[r²SCAN] Bi3La19S29Sr5 (P1): net spin moment = 0.00 Bohr magnetons per atom
[r²SCAN] MoOsB4 (Pmma): net spin moment = 0.00 Bohr magnetons per atom
[r²SCAN] H2O2ScY (I-42d): net spin moment = 0.00 Bohr magnetons per atom
[r2SCAN+U+rVV10] iron oxyfluoride (FeOF) (P2_1/m): net spin moment = 0.00 Bohr magnetons per atom
[r²SCAN] BBeTa (P6_3/mmc): net spin moment = 0.00 Bohr magnetons per atom
[r²SCAN] Ba2CaMg2As2F4 (I4/mmm): net spin moment = 0.00 Bohr magnetons per atom
[PBEsol] Re2Ta2Ti (I4/mmm): net spin moment = 0.00 Bohr magnetons per atom
[PBEsol] Ag3Cs7 (P-3m1): net spin moment = 0.00 Bohr magnetons per atom
[r²SCAN] NbO5U (C2/m): net spin moment = 0.00 Bohr magnetons per atom
[r²SCAN] AcBe2O5Sm (P2_1/c) (remark: 4f moments left out): net spin moment = 0.00 Bohr magnetons per atom
[r²SCAN] FN2Nb2O (I4/mmm): net spin moment = 0.00 Bohr magnetons per atom
[r²SCAN] Fe4H24Mg7Na (P-43m) (remark: the magnetic order is undecided): net spin moment = 0.00 Bohr magnetons per atom
[r²SCAN] OSn3Th5 (P6_3/mcm): net spin moment = 0.00 Bohr magnetons per atom
[r²SCAN] CuGa (R3): net spin moment = 0.00 Bohr magnetons per atom
[r²SCAN] AlLa4S3 (Pm-3m): net spin moment = 0.00 Bohr magnetons per atom
[r²SCAN] CoScSn (P-62m): net spin moment = 0.00 Bohr magnetons per atom
[r2SCAN+rVV10] sodium yttrium oxide (NaYO2) (R-3m): net spin moment = 0.00 Bohr magnetons per atom
[r2SCAN+rVV10] SSb4SeSr8 (I-4): net spin moment = 0.00 Bohr magnetons per atom
[LDA] GeInTe2 (R-3m): net spin moment = 0.00 Bohr magnetons per atom
[r2SCAN+rVV10] As5Br4Ga5H5I (Cm): net spin moment = 0.00 Bohr magnetons per atom
[r²SCAN] La4O7S3Si2 (I4_1/amd): net spin moment = 0.00 Bohr magnetons per atom
[r²SCAN] AlN3OSi2 (P2_1/m): net spin moment = 0.00 Bohr magnetons per atom
[r2SCAN+rVV10] tungsten trioxide (WO3) (Pnma): net spin moment = 0.00 Bohr magnetons per atom
[PBEsol] Zr3Nb2MoO (Fd-3m): net spin moment = 0.00 Bohr magnetons per atom
[r²SCAN] KBa3VAs4 (P-43n): net spin moment = 0.00 Bohr magnetons per atom
[HSE06] rock-salt indium nitride (Fm-3m): net spin moment = 0.00 Bohr magnetons per atom
[r²SCAN] ordered CaGe0.5Si0.5 (Amm2): net spin moment = 0.00 Bohr magnetons per atom
[HSE06] AsGeMo (Pnma): net spin moment = 0.00 Bohr magnetons per atom
[r2SCAN+rVV10] alpha-Bi2O5Se: net spin moment = 0.00 Bohr magnetons per atom
[r²SCAN] Ge3Zr (Cmcm): net spin moment = 0.00 Bohr magnetons per atom
[r2SCAN+U] iron(III) niobate (FeNbO4) (Pmmn): net spin moment = 0.00 Bohr magnetons per atom
[r2SCAN+U] MoO4S2 (P4/nmm): net spin moment = 0.00 Bohr magnetons per atom